Simulation summary

Al5PAs3Sb (Imm2), +1.2% biaxial strain in the (001) plane by DFT (PBE) → distance from phosphorus to the furthest atom in its first coordination sphere 2.445 Å, perpendicular strain ε⊥ along the (001) normal -1.167 %
Ga6NP5 (C222), (001) biaxial strain, ε = -1.2% by DFT (PBE) → distance from phosphorus to the furthest atom in its first coordination sphere 2.395 Å, perpendicular strain ε⊥ along the (001) normal 1.016 %